Computed values

compound  system  functional  quadrupole coupling eQVzz/h of ²⁷Al [MHz]  net spin on the atom (in its Voronoi cell) [electrons]
AlN (aluminum nitride)  substitutional Si impurity at the N site (Si_N), charge +1, spin 1, about Cs symmetry, nucleus: Al with 3 N at 1.84 to 1.87 Å and 1 Si at 2.31 Å, 2.31 Å from the atom with the most spin, mean of 2 alike  r2SCAN on HSE06 geometries  8.35  0.119